Calculations on BaTeF6 (space group C2) with DFT (LDA) yield a calculated Eg^dir of 4.595 eV.

With DFT-HSE06, we obtain for SnGeSi6 (space group I-4) (-1.2% biaxial strain in the (100) plane) a calculated Eg^dir of 1.005 eV, a direction-averaged hole mass mh (harmonic mean) of 0.201 m₀, an E_strain of 3.276 meV per atom and a direction-averaged in-plane stress σip (positive for tension) of -2.004 GPa.